First-principles data

With GAM, we obtain for the (101) surface of Y2Sb (P4/nmm) (11.7 Å film) a work function of 2.74 eV.
Calculations on the Sc2Hf3N4(10-11) surface (P-3m1) (8.1-Å-thick slab) with HSE12s yield a work function of 3.39 eV.
With TPSS, we obtain for the LiScPdGe(110) surface (F-43m) (6.6-Å-thick slab) a work function of 2.84 eV.
With r²SCAN+rVV10, we obtain for an atomically thin sheet of HfTiSe2Te2 (Cm) (thickness of 3 layers) a work function of 5.12 eV.
Calculations on the (010) surface of Ca6AgGa5 (Cmmm) (23.0 Å film) with r²SCAN yield a work function of 3.33 eV.
Calculations on the (110) surface of Sc3PdO (Cmcm) (12.7 Å film) with r²SCAN yield a work function of 3.31 eV.
With rVV10, we obtain for an atomically thin sheet of OsTlOCl4 (C2/m) (thickness 1 layer) a work function of 6.62 eV.
With DFT-LDA, we obtain for the CaAg2Ga(100) surface (Pnma) (11.6-Å-thick slab) a work function of 3.01 eV.
Calculations on the (100) surface of YB (Cmcm) (3.5 Å film) with DFT-LDA yield a work function of 2.83 eV.
With DFT-LDA, we obtain for the HfTiN2(001) surface (I4_1/amd) (8.7-Å-thick slab) a work function of 2.46 eV.
With GGA-PBEsol, we obtain for the (101) surface of MnGaSi (I4/mmm) (8.7 Å film) a work function of 4.35 eV.
Calculations on the Ta4WMo5(110) surface (P4/mmm) (4.5-Å-thick slab) with HSE yield a work function of 4.57 eV.
With HSE, we obtain for the Ag3GaAl2(010) surface (Pmmn) (13.1-Å-thick slab) a work function of 4.06 eV.
With HSE, we obtain for the La3Al2Sn2(100) surface (Immm) (4.4-Å-thick slab) a work function of 3.31 eV.
With r²SCAN, we obtain for the Nb2Pt3(001) surface (Immm) (14.2-Å-thick slab) a work function of 5.26 eV.
Calculations on the Sr2CuGa(11-20) surface (R3m) (6.5-Å-thick slab) with HSE yield a work function of 2.75 eV.